Computed values

Q: What does TASK give for an O vacancy with added N near the interface of amorphous SiO2 on amorphous InGaZnO4 (model 2) (1.3 Å into the amorphous InGaZnO4 from interface 2) (remark: one site in one model; a metastable level in HSE06; the glass itself may hold the carrier; the defect moves or rebonds away from this site; includes a wider rearrangement of the stack; the same calculation in HSE06 missed its lab check)?
A: The trap energy ET − EV for the +4/+3 transition, with respect to the a-InGaZnO₄ valence band is 0.36 eV.

Q: What does r2SCAN meta-GGA give for near-interfacial Cl_i defect in an a-Al₂O₃/a-InGaZnO₄ stack (in amorphous InGaZnO₄, 0.9 Å from interface 1, coordinated by 1 Ga and 1 Zn in charge state +1 and by 1 Ga and 1 Zn in charge state -1) (remark: one site in one model; one charge is only metastable; the glass itself may hold the carrier; includes a wider rearrangement of the stack; the defect moves or rebonds away from this site; not converged with the cell's size; the same calculation in HSE06 missed its lab check)?
A: The trap energy ET − EV for the 0/-1 transition, with respect to the a-InGaZnO₄ valence band is -0.20 eV.